Simulation summary

Compound; Symmetry; System; Functional; Remark; Result
SnZrBr6; C2/m; Sb substituting for Sn, 1 in 4; r2SCAN+rVV10; -; "calculated widest gap near the Fermi level 1.106 eV; calculated gap between filled and empty levels 1.106 eV"
BaCrO₄(110) surface; I4₁/amd; 5.6 Å film; HSE12; -; ionization energy 8.2 eV
Br₆InRh; C2; -; HSE06+D3; -; mean spacing of the layers 6.361 Å
gamma′-Co₃Ta; -; indium incorporated on the cobalt sublattice, 1 in 24; DFT (PBEsol); -; density of states within about 0.4 eV of the Fermi level 1.002 states/eV per atom
Ba3SrTa2O9; P63/m; neutral Ta vacancy, 30-atom cell; DFT (PBEsol); doubtful: the cell, or its vacuum, may be too small for this result; "net spin moment of the cell 1 μB; largest spin moment on one atom 0.245 μB"
Ag₃Al₂La; P6/mmm; gold incorporated on the silver sublattice, 16.7% Au; r2SCAN meta-GGA; -; density of states within about 0.4 eV of the Fermi level 0.500 states/eV per atom
ZnGa3Al12; P4/mmm; -; DFT (PBEsol); -; density of states within about 0.4 eV of the Fermi level 0.365 states/eV per atom
Ag₃AuSe₂; I4₁32; bismuth incorporated on the selenium sublattice, 1 in 8; DFT (PBEsol); -; calculated gap between filled and empty levels 0.000 eV